At the RPBE//rev-vdW-DF2 level, CF$_2$O(a) → CF$_2$(a) + O(a) on the Ir(111) facet shows a transition-state energy relative to the gas-phase reactant of 1.20 eV.
According to LAK on r2SCAN geometries, an O atom (bonded to 2 In, 1 Ga and 1 Zn; to 1 In, 1 Ga and 1 Zn without the defect; 2.64 Å from the defect) at an O vacancy holding one H (charge +1; as H on metal; the missing O was bonded to 2 In and 1 Ga; nearest metals Ga at 2.0 Å, In at 2.1 Å, In at 2.7 Å, Ga at 3.0 Å and Zn at 3.3 Å) in InGaZnO$_4$ (amorphous, low density, 5.53 g/cm³) (remark: such values missed their lab check; a learned potential made the glass) has a ¹⁷O quadrupolar coupling constant C_Q of -2.46 MHz.
At the harmonic transition-state theory on r2SCAN+rVV10//rev-vdW-DF2 level, the fragmentation of adsorbed Ta(CH$_3$)$_2$Cl into Ta(CH$_3$)Cl and CH$_3$ adspecies on Si-terminated TaSi$_2$(10-12) (remark: the same calculation in rev-vdW-DF2 missed its lab check on barriers) shows a log10 of the backward rate constant in site⁻¹ s⁻¹ at 300 °C and unit coverages of 0.5.
At the HSE level, diffusion of interstitial carbon in rutile SnO$_2$ (P4$_2$/mnm) (path: the lowest for long-range travel along one line, charge +4) (remark: a rival form or path lies close; not checked against measurements) shows a migration volume ΔV$_m$ = ∂E$_m$/∂P of -1.4 Å³, a strain derivative of the migration barrier for biaxial strain in the (001) plane (tensile positive) of 168 meV/%, a minimum strain derivative of the migration barrier over orientations, uniaxial stress along [100] (tensile strain positive) of 7 meV/% and a largest (most positive) strain coefficient of the migration energy among orientations, under uniaxial tension along [100] of 63 meV/%.
At the ωB97M-V with measured sublimation enthalpies and rev-vdW-DF2's formation energy of the solid level, the reaction 5 MoO2Br2(g) + 8 SiCl4(g) + 21 H2(g) → Mo5Si3(s) + 5 SiBr2Cl2(g) + 22 HCl(g) + 10 H2O(g) (remark: this method missed its lab check) shows a ΔH$_r$ at 298 K of 1.13 eV.
At the LAK on r2SCAN geometries level, an O atom (bonded to 1 In and 2 Ga; 2.58 Å from the defect) at an O vacancy (charge 0; the missing O was bonded to 1 In and 2 Ga; nearest metals In at 1.1 Å, Ga at 1.5 Å, Ga at 3.2 Å, Ga at 3.3 Å and Ga at 3.4 Å) in amorphous phase of In-Ga-Zn-O with 1:4:1 cation stoichiometry (remark: such values missed their lab check; a learned potential made the glass; includes a lasting rearrangement of the glass) shows a ¹⁷O quadrupolar coupling constant C_Q of 3.21 MHz.
According to ωB97M-V//r2SCAN+rVV10, the reaction Al* + 3 F* + 2 Hacac(g) → Al vacancy + AlF(acac)2(g) + 2 HF(g) at a top Al atom (originally bonded to 4 F and 2 O) on amorphous AlOF (in a rebuilt form of the surface, 1.39 nm² cell) (remark: r2SCAN+rVV10 missed its lab check on which materials etch; one site of one small amorphous model) has a net reaction energy per atom removed of 4.22 eV.
According to HSE06 ΔSCF on r2SCAN+rVV10 geometries, a C atom (in C4H8O; bonded to H, O and C, and to N of the surface) of reacted butanal (turned into C4H10NO (with NH2 from the slab, on Si)) on β-Si3N4(0001) with 6.0 NH2 and 6.0 NH per nm² (coverage 0.67 per nm²) (remark: not checked against measurements; other products may be lower) has a core-level C 1s binding-energy shift (relative to C bonded to H, O and C in gaseous butanal) of -2.28 eV.
At the RPBE-D3//r2SCAN+rVV10 level, Mn(MeCp)(CO)3 adsorbed on α-cristobalite SiO2(101) with 4.9 single silanols per nm² (molecular adsorption, coverage 0.61 nm⁻²) (remark: the same calculation in r2SCAN+rVV10 missed its lab check) shows an energy of adsorption, negative when adsorption is favorable of -0.65 eV.
According to optB88-vdW//r2SCAN+rVV10, the reaction Mo(NtBu)2(NMe2)2 → Mo(NtBu)2(NMe2)* + NMe2* (Mo(NtBu)2(NMe2)2 = bis(tert-butylimido)bis(dimethylamido)molybdenum) at a full inhibitor layer of trimethoxy(propyl)silane (bound by Si(nPr)(OMe)3 → SiC5H13O2* + CH2O* + ½ H2; 2.0 per nm²), less one molecule per cell, on Mo(110) (clean surface) (slab cell with a surface area of 1.54 nm²) (remark: not checked against measurements; from a constrained structure, not a true saddle; the inhibitors move aside, over an unknown barrier; the top may be a constrained point on the way into the layer) has a transition-state energy relative to the separated reactants of 1.05 eV and a transition-state destabilization by the inhibitor (positive if raised), inhibited minus uninhibited surface at their respective best sites of 5.07 eV.
According to PBE0-D3(BJ) on r2SCAN+rVV10 geometries, the reaction Ti-O + H2O → Ti-OH + H-O of one molecule with one Ti-O bond in vitreous TiO$_2$ (attack at the Ti of one TiO5 unit, 1.82 Å bond picked for low final-state energy, leaving O shared by 2 Ti with a bridging angle of 146°) (remark: barely checked against measurements; a learned potential made the glass; other bonds change too; probably about 0.2 eV too low, to judge by coupled cluster on molecules; the search is unsure in glasses with a metal; the attacked bond doesn't fully break) has a transition-state energy relative to the gas-phase molecule and pristine glass of 0.61 eV and an activation barrier ΔE‡ referenced to the molecule's most stable precursor state at the bond of 0.36 eV.
At the r2SCAN molecular dynamics level, a recoiling Si atom in Si (Fd-3m) (bonded to 4 Si, 144-atom cell at 0 K, kicked along [0.84 -0.49 -1], 15° from pointing at a bonded neighbour, on a line that passes 0.6 Å from the Si atom 2.3 Å ahead, one trajectory after a recoil of 14.3 eV) (remark: from the last frame, without relaxing) shows a number of silicon vacancies remaining of 1, a final N$_{int}$ + N$_{off}$-site + N$_{antisite}$ of 1, a N$_{repl}$ (same-species replacements) of 0.00 and a final distance of the primary recoil atom from its original lattice site of 0.5 Å.
At the rev-vdW-DF2 level, a single F dopant replacing a host atom 2.1 Å under the Cu(111) surface shows a F height above the topmost atoms of the clean surface of -2.26 Å, a F displacement from the ideal lattice site of 0.20 Å, a shortest F–Cu distance of 2.43 Å, a Bader effective charge of F of -0.73 e and a largest host-lattice atomic displacement u$_{max}$ of 0.04 Å.
According to r²SCAN, manganese incorporated on the silicon sublattice ($\mathrm{Mn_{Si}}$) in zinc-blende GeSi has a minimum Mn–Ge interatomic distance in charge state 0 of 2.44 Å, a displacement of Mn from the lattice site in charge state 0 of 0.06 Å, a minimum Mn–Ge interatomic distance in charge state -1 of 2.42 Å, a displacement of Mn from the lattice site in charge state -1 of 0.07 Å, a minimum Mn–Ge interatomic distance in charge state -2 of 2.39 Å and a displacement of Mn from the lattice site in charge state -2 of 0.13 Å.
At the rev-vdW-DF2 with HSE06 band edges level, interstitial magnesium ($\mathrm{Mg_{i}}$) in hexagonal MoTe$_2$ (Δμ$_i$ = 0 for all elements, relative to the elemental phases) (remark: a lower state may be missing; not checked against measurements) shows a formation energy with the Fermi level at midgap of 0.57 eV and a preferred defect charge q with the electron chemical potential at mid-gap of 2 e.
According to a collision-limit estimate on CCSD(T)//PBE0-D3(BJ) with Lindemann falloff, the gas-phase reaction CH2CHCHO → CH2CH + HCO (remark: not checked against measurements) has a decadic logarithm of the maximum rate coefficient in s⁻¹ at 300 °C in 100 Pa of N$_2$ of -18.1.
At the PBE0-D3(BJ)//ωB97X-D3(BJ) level, gaseous Ta(NH2) (name: amidotantalum) shows an electronic energy of the quintet relative to the triplet of 0.14 eV.
At the r2SCAN+rVV10 level, one Se atom on free-standing graphene with a single C vacancy (where it lands) shows a distance to the membrane center plane of 1.19 Å, a Bader effective charge of Se of 0.76 e, a magnetic moment in the PAW sphere of Se of 0.00 μB, a closest Se···C contact distance between guest and sheet of 1.88 Å, a maximum displacement of the membrane atoms of 0.69 Å and a total spin magnetic moment of 0.00 μ_B.
At the r2SCAN+rVV10 level, the etch step *RuCl3 + *Cl → RuCl4(g) (the Ru is an adatom, and takes Cl from the terrace) on Ru(0001) with 1.0 Cl per nm² on its terrace (1.01 nm² cell) (remark: a structure isn't fully relaxed; the initial surface has a lower form; the open-shell product is less sure) shows a ZPE correction to ΔE$_r$ to the separated products of -0.03 eV.
According to PBE0-D3(BJ)/SMD//B3LYP-D4, the HF$_2$⁻-induced splitting of the Si–Si linkage in SiH$_2$(SiH$_3$)-SiH$_3$ (a molecular model of silicon) in water with NH$_4$⁺ present (associative reaction path, 1 M etchant as a preformed complex, 3 added explicit waters) (remark: this method missed its lab check) has a free energy of the pre-reaction complex with respect to the isolated reactants at 25 °C of 26.9 kJ/mol, a Gibbs free energy of the first transition state (Si-F bond formation and 2 H transfers) relative to the separated reactants at 25 °C of 74.6 kJ/mol, a free energy of the adduct intermediate relative to the isolated reactants at 25 °C of 67.0 kJ/mol, a G$_{TS2}$ − ΣG(isolated reactants) at 25 °C (cleavage of the Si–Si bond and transfer of H) of 104.9 kJ/mol and a free energy of the product complex with respect to the isolated reactants at 25 °C of -30.6 kJ/mol.
According to rev-vdW-DF2//r2SCAN+rVV10, the reaction O-H* + Mo(NMe2)4 → O-Mo(NMe2)3* + HNMe2 (Mo(NMe2)4 = tetrakis(dimethylamido)molybdenum) at a full inhibitor layer of bis(dimethylamino)dimethylsilane (bound by SiMe2(NMe2)2 + H* → SiC4H12N* + C2H7N; 1.8 per nm²) on OH-terminated amorphous Al$_2$O$_3$ (7.2 OH nm⁻²) (slab cell with a surface area of 1.11 nm²) (remark: not checked against measurements; from a constrained structure, not a true saddle; one patch of a glass that a learned potential made; the slab has a lower form) has a transition-state energy relative to the separated reactants of 0.87 eV, a barrier height measured from the adsorbed state of 1.43 eV and a transition-state destabilization by the inhibitor (positive if raised), inhibited minus uninhibited surface at their respective best sites of 1.77 eV.
At the ωB97M-V//ωB97X-D3(BJ) level, gaseous OsI2 (name: osmium diiodide) (remark: not checked against measurements; unsure, as CCSD(T) disagrees) shows a vertical ionization energy of 8.98 eV.
At the RPBE on r2SCAN geometries level, vacancy-assisted copper migration in cubic ZrC (Fm-3m) (substitutional on the C site, paired with V_C) (remark: not checked against measurements) shows a solute–vacancy binding energy (positive = attractive) of 0.12 eV.
According to r2SCAN+rVV10, the reaction NH2(surface) + 1/2 Cl2(g) → Cl(surface) + 1/2 N2(g) + H2(g) on AlN(10-10), with one NH2 on each top Al and one H on each top N, after replacing 4.3 NH2 per nm² by Cl (A = 0.93 nm² per surface cell) (remark: not checked against measurements) has an avg. reaction energy, zero to current coverage of -0.95 eV.
At the ωB97M-V/C-PCM//B3LYP-D4 level, the aqueous cleavage of the In-O bond of In(OH)2(H2O)-OGa(OH)2(H2O) (a cluster model of an oxide of In, Ga, Zn or Sn, such as IGZO or ITO) by H2O2 (keeping its O-O bond) (explicit solvation by 3 further H2O, 1 mol dm⁻³ etchant, mechanism in which the metal first coordinates the new ligand) (remark: this method missed its lab check; includes the metal's uptake of water; the metal may hold too few waters; forms with a further bridge, which can be much lower, were left out) shows a free energy of the product complex with respect to the isolated reactants at 25 °C of -20.9 kJ/mol.
According to RPBE on r2SCAN+rVV10 geometries, one Co atom on free-standing pristine monolayer 1T-SnS2 (remark: not checked against measurements) has an activation energy for penetration of the sheet from the site where it lands of 2.08 eV.
According to ωB97M-V//ωB97X-D3(BJ), the gas-phase dissociative ionization e⁻ + RuFCl3 → RuCl3⁺ + F + 2 e⁻ (remark: not checked against measurements; a ground state's spin is unsure) has a thermodynamic energy threshold E$_{thr}$ at 0 K of 12.93 eV.
At the LDA on r2SCAN geometries level, the antiphase boundary on (111) in Cu3Pd (Pm-3m) (with a shift of 1/2[1-10]) (remark: the same calculation in r2SCAN missed its lab check) shows a fault energy per unit area of 25.7 mJ/m².
At the ωB97M-V//ωB97X-D3(BJ) level, the gas-phase dissociative ionization e⁻ + Fe(CO)4(NH3) → Fe(CO)3(NH3)⁺ + CO + 2 e⁻ (remark: not checked against measurements; far from the other functionals; the double hybrid and the other functionals disagree; a ground state's spin is unsure) shows a thermodynamic energy threshold E$_{thr}$ at 0 K of 7.01 eV.
At the r2SCAN+rVV10 level, a free-standing HfO$_2$ slab (parent phase: monoclinic P21/c, orientation: (100), cation layers: 6) (2 O replaced by NH on each surface per 27 Å² cell) (remark: not checked against measurements; sensitive to the arrangement of H) shows an abs. face-to-face vacuum-level offset of 0.00 eV and a ΔIP vs. bare film (bulk VBM reference, mean of both surfaces) of -1.78 eV.
At the LDA level, tetragonal HfO$_2$:La,Mo (P42/nmc, 12.5% La and 6.25% Mo relative to all cations) (relaxed lattice parameters and positions (zero stress), one Hf$_{26}$La$_4$Mo$_2$O$_{64}$ SQS, no configurational averaging) (remark: not checked against measurements; the tetragonal cell is distorted, and is tetragonal only on average) shows a pseudocubic lattice parameter, shortest axis of 5.084 Å, an intermediate pseudo-cubic cell parameter of 5.095 Å and a longest pseudocubic axis of 5.227 Å.
At the optB88-vdW//rev-vdW-DF2 level, the reaction cyclo[CCHCHCHCH]* → CHCHCHCHC* on Si-terminated ZrSi2(021) (axes c < a < b) (remark: the same calculation in rev-vdW-DF2 missed its lab check) shows an activation barrier relative to the adsorbed reactant of 0.98 eV.